Calculated properties

[vdW-DF-cx] ZrMn4Al8 (I4/mmm), at 8 GPa: electronic density of states near the Fermi level (within about 0.4 eV) = 0.608 states/eV per atom